Zr5Si4 in P41212, #92 by DFT-r2SCAN → maximum phonon wavenumber 402 cm-1, DOS-weighted average phonon frequency ω_av 232 cm-1, Debye temperature from the first moment of the phonon density of states 446 K, largest phonon DOS gap 29 cm-1, zero-point energy 43.2 meV/atom, c_v at 298 K 0.352 kJ/(kg K)
Zr8C4O in P-4m2, #115 by DFT-r2SCAN → root-mean-square displacement of Zr along one axis at 298 K 0.062 Å, root-mean-square displacement of C along one axis at 298 K 0.066 Å, root-mean-square displacement of O along one axis at 298 K 0.074 Å
SrZnOSe in P63mc, electrons by r2SCAN + spin-orbit coupling → Seebeck coefficient S at T = 900 K and doping concentration 1e+18 cm⁻³ -454 μV/K, Seebeck coefficient S at T = 900 K and doping concentration 1e+19 cm⁻³ -261 μV/K, Seebeck coefficient S at T = 900 K and doping concentration 1e+20 cm⁻³ -107 μV/K
ordered SrTe0.75Se0.25 in P2/c, #13 by r2SCAN+rVV10 → root-mean-square displacement of Sr along one axis at 0 K 0.045 Å, root-mean-square displacement of Te along one axis at 0 K 0.040 Å, root-mean-square displacement of Se along one axis at 0 K 0.046 Å
AlVO4 in P63mc, holes by r2SCAN + spin-orbit coupling → Seebeck coefficient S at T = 600 K and doping concentration 1e+18 cm⁻³ 828 μV/K, Seebeck coefficient S at T = 600 K and doping concentration 1e+19 cm⁻³ 630 μV/K, Seebeck coefficient S at T = 600 K and doping concentration 1e+20 cm⁻³ 432 μV/K, Seebeck coefficient S at T = 600 K and doping concentration 1e+21 cm⁻³ 234 μV/K
chalcopyrite MgSiP2, electron transport by HSE06 + spin-orbit coupling → Seebeck coefficient S at T = 900 K and doping concentration 1e+18 cm⁻³ -513 μV/K, Seebeck coefficient S at T = 900 K and doping concentration 1e+19 cm⁻³ -318 μV/K, Seebeck coefficient S at T = 900 K and doping concentration 1e+20 cm⁻³ -155 μV/K
Sr5Sn2P6 in Pbam by r2SCAN+rVV10 → average phonon frequency of the Sr atoms 112 cm-1, average phonon frequency of the Sn atoms 134 cm-1, average phonon frequency of the P atoms 230 cm-1
Sr3Ga2As4 in C2/c by r2SCAN+rVV10 → c_v at 298 K 0.307 kJ/(kg K)
perovskite KCuF3 in I4/mcm, #140, calculated at 300 K by DFT-r2SCAN → cubic anharmonic force as a percentage of the harmonic force at classical thermal displacements 24, four-phonon scattering as a percentage of all scattering of heat-carrying phonons 25, percent of lattice heat conduction due to interband phonon tunneling 19
HfCuSiAs in P4/nmm, #129 by DFT-r2SCAN → rms thermal displacement of Hf atoms parallel to c at 298 K 0.061 Å, Hf RMS displacement ⊥ c at 298 K 0.060 Å, rms thermal displacement of Cu atoms parallel to c at 298 K 0.096 Å, Cu RMS displacement ⊥ c at 298 K 0.090 Å, rms thermal displacement of Si atoms parallel to c at 298 K 0.067 Å, Si RMS displacement ⊥ c at 298 K 0.069 Å
CaCuMg30O32 in P4/mmm, #123 by DFT-r2SCAN → shortest Cu–O distance 1.96 Å, shortest Mg–O distance 2.02 Å, shortest Ca–O distance 2.22 Å
Al2SeS2 in I41md, #109, calculated at 600 K by r2SCAN+rVV10 → frequency below which phonons contribute 50% of κ_L 35 cm-1, frequency below which phonons contribute 90% of κ_L 206 cm-1
GdO2 in C2/m, #12 by DFT-r2SCAN → average self-force constant of Gd 230 N/m, average self-force constant of O 179 N/m
CaGaF5 in C2/c, #15, calculated at 300 K by DFT-r2SCAN → median heat-carrier MFP 3.0 nm, median velocity of the phonons responsible for heat conduction 2.8 km s⁻¹, thermal-conductivity-weighted median phonon lifetime 1.2 ps
orthorhombic LaScO3, calculated at 300 K by DFT-r2SCAN → frequency below which phonons contribute 50% of κ_L 54 cm-1, frequency below which phonons contribute 90% of κ_L 239 cm-1
GaCr(BO3)2 in R-3, #148, calculated at 600 K by r2SCAN+U → a-axis lattice thermal conductivity of a single 100 nm grain 8.3 W/m-K, phonon thermal conductivity in the b direction inside one 100 nm grain 8.3 W/m-K, single-grain lattice thermal conductivity κ_l (c axis, 100 nm grain) 6.8 W/m-K
YBiO3 in R3c, #161 by DFT-HSE06 → optical permittivity ε_opt 4.61, optical index n 2.15, birefringence δ 0.030, optical reflectivity at photon energies below E_g 0.133, high-frequency polarizability α_∞ 10.4 Å³ per formula unit
HfTaN in P4/nmm, #129 by PBEsol + spin-orbit coupling → maximum phonon energy 74 meV
Hf5Si3 in P63/mcm, #193 by DFT-r2SCAN → intraband plasma frequency Ω_p 3.0 eV, root mean square electron velocity on the Fermi surface 0.43 ×10⁶ m/s, logarithmic moment ω_ln of the Eliashberg function 16 meV, coupling-weighted RMS phonon energy 20 meV, λ⟨ω²⟩ 110 meV², phonon energy at which the cumulative electron-phonon coupling λ(ω) reaches half its total 14 meV
C18H26K2N2O4S4 in P-1, #2, holes in the valence band by r2SCAN + spin-orbit coupling (remark: The holes are so heavy that they may hop rather than move in bands, which the calculation assumes) → Seebeck coefficient S at T = 900 K and doping concentration 1e+18 cm⁻³ 751 μV/K, Seebeck coefficient S at T = 900 K and doping concentration 1e+19 cm⁻³ 552 μV/K, Seebeck coefficient S at T = 900 K and doping concentration 1e+20 cm⁻³ 353 μV/K, Seebeck coefficient S at T = 900 K and doping concentration 1e+21 cm⁻³ 149 μV/K
Cu2ZnGeSe4 in I-4, #82, electron transport by r2SCAN + spin-orbit coupling (remark: The undoped crystal's own electrons and holes change the coefficient by 10 μV/K or more up to 10¹⁸ per cm³ at 600 K and up to 10¹⁹ at 900 K, and the second set's often at heavier doping and lower temperature too. Those values hang on the gap, and on giving electrons and holes the same relaxation time. r2SCAN usually makes a gap too narrow. HSE06 gives these bands a gap of 0.99 eV) → Seebeck coefficient S at T = 600 K and doping concentration 1e+18 cm⁻³ -246 μV/K, Seebeck coefficient S at T = 600 K and doping concentration 1e+19 cm⁻³ -194 μV/K, Seebeck coefficient S at T = 600 K and doping concentration 1e+20 cm⁻³ -121 μV/K
BaSi2As2 in P42mc, at 600 K by r2SCAN+rVV10 → median heat-carrier MFP 33 nm, median velocity of the phonons responsible for heat conduction 2.5 km s⁻¹, thermal-conductivity-weighted median phonon lifetime 12 ps
Na2ZnSiO4 in Pc, at 300 K by DFT-r2SCAN → 50% quantile of the κ_L-weighted phonon frequency distribution for a 100 nm grain size 66 cm-1, 90% quantile of the κ_L-weighted phonon frequency distribution for a 100 nm grain size 165 cm-1
omega-Hf by PBEsol + spin-orbit coupling → a-axis resistivity at 300 K 34 μΩ-cm, resistivity parallel to c at 300 K 43 μΩ-cm [expt.: Hf (hexagonal, P63/mmc): resistivity = 32 μΩ cm (single crystal, in the basal plane, 273 K), resistivity = 32.7 μΩ cm (single crystal, along c, 273 K)]
Ti6C2N in P42/mnm, #136 by DFT-r2SCAN → phonon energy ħω below which 50% of the resistivity ρ(77 K) arises 26 meV
Ag2SnGeS4 in Pmn21, #31, electron transport by HSE06 + spin-orbit coupling → Seebeck coefficient S at T = 900 K and doping concentration 1e+18 cm⁻³ -738 μV/K, Seebeck coefficient S at T = 900 K and doping concentration 1e+19 cm⁻³ -540 μV/K, Seebeck coefficient S at T = 900 K and doping concentration 1e+20 cm⁻³ -345 μV/K, Seebeck coefficient S at T = 900 K and doping concentration 1e+21 cm⁻³ -165 μV/K
Ag2NiVS4 in P-42m, #111 by r2SCAN+U (remark: without LO-TO splitting) → highest optical phonon frequency at Γ 422 cm-1
Nb3O7F in Cm, #8, calculated at 300 K by DFT-r2SCAN → κ_L along a 7.1 W/m-K, lattice thermal conductivity along the b axis 7.4 W/m-K, LTC along the c-axis 7.8 W/m-K
Gd2Si2O7 in P21/c, #14 by DFT-r2SCAN → root-mean-square displacement of Gd along one axis at 0 K 0.032 Å, root-mean-square displacement of Si along one axis at 0 K 0.040 Å, root-mean-square displacement of O along one axis at 0 K 0.055 Å
CoInCrS3 in P21/m, #11 by DFT-r2SCAN → root-mean-square displacement of Co along one axis at 0 K 0.046 Å, root-mean-square displacement of In along one axis at 0 K 0.062 Å, root-mean-square displacement of Cr along one axis at 0 K 0.043 Å, root-mean-square displacement of S along one axis at 0 K 0.051 Å
SiNF in Pmn21, #31 by r2SCAN+rVV10 → rms displacement of F along the a axis at 298 K 0.114 Å, square root of the b-axis mean-square displacement of F at 298 K 0.103 Å, rms thermal displacement of F atoms parallel to c at 298 K 0.115 Å
Sc2Te5O13 in P-1, at 300 K by r2SCAN+rVV10 → a-axis lattice thermal conductivity of a single 100 nm grain 2.1 W/m-K, phonon thermal conductivity in the b direction inside one 100 nm grain 1.5 W/m-K, single-grain lattice thermal conductivity κ_l (c axis, 100 nm grain) 1.3 W/m-K